First-principles data

TiCo2Al (space group P4/mmm), (110) surface, 6.2 Å film; PET-OMat-S (machine-learned potential); surface energy 1.93 J/m^2
orthorhombic Si6 Ta2 W1 (space group C222, no. 21), (001) face, film thickness 6.5 Å; PET-OMat-S (machine-learned potential); surface energy 1.97 J/m^2
orthorhombic Au₂O₃ (gold(III) oxide) (space group Fdd2, no. 43), (010) face, film thickness 6.4 Å; SevenNet-0 (machine-learned potential); surface energy 0.68 J/m^2
TiMo (space group Cmmm), (010) surface, 16.4 Å film; EAM (force field); surface energy 1.76 J/m^2
tetragonal Cr2 In1 (space group I4/mmm, no. 139), (110) face, film thickness 4.3 Å; DFT-PBEsol; surface energy 1.55 J/m^2
NbS2 (space group P42/mnm), (110) surface, 8.5 Å film; DFT-PBEsol; surface energy 0.44 J/m^2
scandium aluminate perovskite (space group Pnma, no. 62), (001) face, film thickness 5.0 Å; rigid-ion Morse (force field); surface energy 2.11 J/m^2
orthorhombic O4 Si1 Sn1 (space group P2₁2₁2, no. 18), (010) face, film thickness 9.8 Å; DFT-PBEsol; surface energy 1.08 J/m^2
tetragonal Cd4 Hg1 Te5 (space group I-4, no. 82), (100) face, film thickness 20.5 Å; r²SCAN+D4 (remark: doubtful: it includes the strain energy of another functional's geometry); surface energy 0.57 J/m^2
orthorhombic Bi₂Se₃ (bismuth selenide) (space group Pnma, no. 62), (010) face, film thickness 8.2 Å; DFT-PBEsol; surface energy 0.35 J/m^2
SnGe2N4 (space group P21/m), (010) surface, 8.1 Å film; SevenNet-l3i5 (machine-learned potential); surface energy 1.60 J/m^2
CuPt-ordered InGaP2 (space group R3m), (11-20) surface, 8.0 Å film; DFT-PBE (remark: doubtful: it includes the strain energy of another functional's geometry); surface energy 0.59 J/m^2
Zr₂AlN MAX phase, (10-10) face, film thickness 11.2 Å; PET-OMat-S (machine-learned potential); surface energy 1.95 J/m^2
rocksalt hafnium nitride, (001) face, film thickness 6.7 Å; WC (remark: doubtful: it includes the strain energy of another functional's geometry); surface energy 1.63 J/m^2
orthorhombic As1 P1 Ta2 (space group Imm2, no. 44), (010) face, film thickness 5.1 Å; DFT-PBE; surface energy 2.58 J/m^2
zincblende gallium antimonide (space group F-43m, no. 216), (110) face, film thickness 13.0 Å; PET-OMat-S (machine-learned potential); surface energy 0.44 J/m^2
orthorhombic Br1 In2 P1 (space group Pmn2₁, no. 31), (100) face, film thickness 4.1 Å; DFT-PBEsol; surface energy 0.14 J/m^2
cubic Hg2 La1 Mg1 (space group Fm-3m, no. 225), (110) face, film thickness 5.3 Å; DFT-PBE; surface energy 0.72 J/m^2
orthorhombic Mo1 W2 (space group Cmme, no. 67), (110) face, film thickness 6.4 Å; DFT-PBE (remark: doubtful: it includes the strain energy of another functional's geometry); surface energy 3.41 J/m^2
orthorhombic Co1 Hf1 Ir1 Si2 (space group Cmme, no. 67), (110) face, film thickness 7.1 Å; DFT-PBEsol; surface energy 2.27 J/m^2
orthorhombic Al3 Cu2 In1 (space group Fmm2, no. 42), (110) face, film thickness 6.6 Å; PET-OMat-S (machine-learned potential); surface energy 0.86 J/m^2
monoclinic PdP₂ (palladium diphosphide) (space group C2/c, no. 15), (100) face, film thickness 11.8 Å; DFT-PBE; surface energy 0.94 J/m^2
orthorhombic N2 Ta1 W1 (space group Imm2, no. 44), (100) face, film thickness 4.4 Å; DFT-PBE; surface energy 2.55 J/m^2
hexagonal Ca3 S2 Se1 (space group P-6m2, no. 187), (11-20) face, film thickness 10.0 Å; r²SCAN+rVV10 (remark: doubtful: it includes the strain energy of another functional's geometry); surface energy 0.99 J/m^2